Compound & Symmetry & Case & Method & Result \\
\hline
CsLiBe2I3BrCl2 & P1 & - & GW (G₀W₀@r²SCAN) & calculated energy band gap 6.92 eV \\
cesium rubidium iron fluoride Cs$_{2}$RbFeF$_{6}$ & Fm$\bar{3}$m & - & r²SCAN+U & elastic shear modulus 16 GPa; Young modulus 42 GPa \\
Cs$_{2}$NiSn$_{2}$Te$_{9}$Tl$_{2}$ & Fmmm & - & r²SCAN+rVV10 & magnetic moment per atom 0.00 μB/atom \\
copper magnesium selenide CuMg$_{2}$Se$_{6}$ & Pnnm & wavelength: 555, thickness: 200 & r²SCAN+rVV10 & CIE b* 5; CIELAB chroma 6; solar absorptance of a flat surface 74 %; daylight transmittance at a film thickness of 200 nm 1 %; hyperbolic window width ΔE 0.00 eV; 555 nm reflectivity contrast between light polarizations 11 points \\